Ba4IrPt (R-3m) | r2SCAN meta-GGA | shear modulus: 6 GPa | Young's modulus E: 16 GPa